DFT results

compound	space group	system	theory	remark	⁶⁹Ga quadrupolar coupling constant C$_{Q}$ [MHz]	quadrupole asymmetry parameter	local spin population from Voronoi analysis [electrons]	local s-channel spin population (PAW-sphere projection) [electrons]	integrated p spin density inside the atomic PAW sphere [electrons]
wurtzite gallium nitride	P6$_{3}$mc, No. 186	Li on the Ga site adjacent to As on the N site ($\mathrm{Li_{Ga}}$–$\mathrm{As_{N}}$), charge +1, spin 1/2, about C1 symmetry, nucleus: Ga with 4 N at 1.90 to 1.97 Å, 3.22 Å from the atom with the most spin	HSE06	a lower, rearranged state exists	-14.4	0.45	-0.002	-0.001	-0.003